Calculations on 2H-SiC (P63mc, no. 186) (hexagonal wurtzite as starting point) with WC (remark: doubtful: it includes the strain energy of another functional's geometry) yield an E − E(R3m) of 3.16 meV atom⁻¹.